rhombohedral Cu2MnCr3O8 in R-3m by r2SCAN+U => Mn–O nearest-neighbor distance 1.94 Å, Cu–O nearest-neighbor distance 1.95 Å, Cr–O nearest-neighbor distance 1.98 Å
monoclinic PbCdCl4 in C2/m by r2SCAN+rVV10 => energy above the ground-state hull 59 meV per atom, cohesive energy of the solid 3.00 eV atom⁻¹, density ρ 4.69 g/cm3, ΔHf (incl. SOC) -1.335 eV atom⁻¹
tetragonal Nb4MoIr5 in P4/mmm by r2SCAN => plasma energy 7.35 eV, RMS Fermi velocity 6.43 ×10⁵ m/s, resistivity–mean free path product (ρλ) 6.34 ×10⁻¹⁶ Ω m², plasma frequency along the direction where it is lowest 6.60 eV, plasma frequency along the direction where it is highest 7.70 eV, resistivity–mean free path product along the best axis 5.56 ×10⁻¹⁶ Ω m²
monoclinic Mn2BrCl3 in C2/m by r2SCAN+U+rVV10 shifted to the HSE06 gap => n(0) 1.85, high-frequency relative permittivity 3.43, refractive index at a wavelength of 589 nm 1.89, optical birefringence (λ → ∞) 0.045, birefringence value (Δn) at λ = 589 nm 0.050, Abbe number Vd 37
monoclinic Ca2ScHfBi4 in P2/m by r2SCAN+rVV10 => ΔEf -0.76 eV atom⁻¹
monoclinic Rb2KEuF6 in P2_1/c by r2SCAN => energy separation to the next valence band of the same spin 0.00 eV, magnitude of the VBM offset between spin channels 2.01 eV
tetragonal Sr5Mg3 in P4/mmm by r2SCAN => interband ε2 at 0.5 eV 51, interband ε2 at 0.75 eV 23, interband ε2 at 1 eV 18, interband ε2 at 1.25 eV 17, interband ε2 at 1.5 eV 10, interband ε2 at 2 eV 4.3
tetragonal TmCuSb2 in P4/nmm by r2SCAN => resistivity × MFP, worst axis 52.0 ×10⁻¹⁶ Ω m²
Ba2B2O5 in P21/c by r2SCAN => pressure derivative of the band gap 59.0 meV/GPa, computed dE_g/d ln V -3.48 eV, computed rate of change of the minimum vertical gap with the natural logarithm of volume -3.73 eV, bulk modulus −V(∂P/∂V) 59.1 GPa
C6H2KN3O7 in P21/m by r2SCAN+rVV10 => number of electrons in occupied 2p states per N atom 1.8, centre of gravity of the occupied N 2p states with respect to the top of the valence band -7.92 eV, number of electrons in occupied 1s states per H atom 0.6, centre of gravity of the occupied H 1s states with respect to the top of the valence band -6.12 eV
Rb2PoCl6 in Fm-3m by r2SCAN+rVV10 => average volume per atom 29.9 Å³ per atom
orthorhombic TmPS in Pnma by r2SCAN => electron density-of-states effective mass 0.84 mₑ, 300 K effective density of conduction-band states NC 1.9e+19 cm^-3, gap to the next-higher conduction band 0.00 eV, valence-band hole effective mass 0.32 mₑ, mh* (DOS) 0.94 mₑ, 300 K effective density of valence-band states NV 2.3e+19 cm^-3
trigonal Ag2Cr2TiS6 in P-31m by r2SCAN => Néel temperature 37 K, mean-field estimate of the ordering temperature 63 K, Curie–Weiss temperature 40 K, magnon bandwidth W 19 meV, maximum spin wave speed c_max 1.9 km s⁻¹, minimum spin-wave velocity 1.3 km s⁻¹
CuAlOSe in P4/nmm by r2SCAN => bare intraband plasma frequency ħω_p 1.97 eV, lowest of the three principal unscreened plasma energies 0.99 eV, lowest-energy plasmon 12.46 eV, αs (opaque sample) 65 %, visible light transmittance of a 10 nm film 39 %, hyperbolic window width 0.11 eV
orthorhombic YNi2AsN in Cmcm by r2SCAN => absorption cross section per particle volume (C_abs/V) for a small sphere immersed in water, 400 to 700 nm 20 μm²/μm³, absorption cross section per particle volume (C_abs/V) for a small sphere immersed in water, 700 to 1350 nm 7.9 μm²/μm³
triclinic C10H10N2O8 in P-1 by r2SCAN+rVV10 => mean Bader atomic volume of carbon 7.8 Å^3, mean Bader atomic volume of hydrogen 2.5 Å^3, mean Bader atomic volume of oxygen 16.9 Å^3, mean Bader atomic volume of nitrogen 12.9 Å^3
monoclinic CuAu2InO6 in C2/c by r2SCAN+U+rVV10 => number of electrons in occupied 5p states per In atom 0.7, centre of gravity of the occupied In 5p states with respect to the top of the valence band -3.83 eV, number of electrons in occupied 2p states per O atom 4.9, centre of gravity of the occupied O 2p states with respect to the top of the valence band -3.30 eV
Sc6SbP3S2 in C2/m by r2SCAN => reflectivity for light of wavelength 450 nm 36 %, reflectivity for light of wavelength 550 nm 33 %, reflectivity for light of wavelength 633 nm 31 %, reflectivity for light of wavelength 650 nm 31 %
SrNiCr2O8 in R-3 by r2SCAN+U => me* in the ab plane 8.6 mₑ, electron effective mass me* along the c direction 5.9 mₑ
monoclinic Ti7Br16 in P2_1/c by r2SCAN+U+rVV10 => bulk/shear modulus ratio 1.66, longitudinal elastic wave velocity (vl) 2.93 km s⁻¹, sound velocity vT (shear mode) 1.69 km s⁻¹, mean acoustic wave velocity 1.88 km s⁻¹, Debye temperature θD 186 K, minimum lattice thermal conductivity 0.39 W/m-K
orthorhombic CsGdZnS3 in Cmcm by r2SCAN+rVV10 => effective mass of electrons 1.40 mₑ
RbMn3O8 in C2/m by HSE06 => computed direct gap Eg^dir 0.96 eV
tetragonal La2RuAgC in P4/mmm by r2SCAN => ΔEf -0.32 eV atom⁻¹
monoclinic C13H19NO4S in P2_1 by r2SCAN+rVV10 => mean Bader atomic volume of carbon 7.6 Å^3, mean Bader atomic volume of hydrogen 6.3 Å^3, mean Bader atomic volume of oxygen 17.3 Å^3, mean Bader atomic volume of nitrogen 10.6 Å^3, mean Bader atomic volume of sulfur 5.8 Å^3